α-cristobalite SiO2(101) with 4.9 single silanols per nm², reaction Ta-O-H* + InMe3 → Ta-O-InMe2* + CH4 (next cycle's ligand exchange; following O-H* + TaCl5 → O-TaCl4* + HCl and then O-TaCl4* + H2O → O-TaCl3(OH)* + HCl and then O-TaCl3(OH)* + H2O → O-TaCl2(OH)2* + HCl and then O-TaCl2(OH)2* + H2O → O-TaCl(OH)3* + HCl and then O-TaCl(OH)3* + H2O → O-Ta(OH)4* + HCl; the grafted Ta is bonded to one O and one OH of the surface), 1.63 nm² cell; RPBE//r2SCAN+rVV10 (remark: r2SCAN+rVV10 missed its lab check on barriers); activation barrier (from the adsorbed state) 0.54 eV; transition-state energy (relative to the separated reactants) 0.54 eV; reverse barrier (from the adsorbed products) 1.86 eV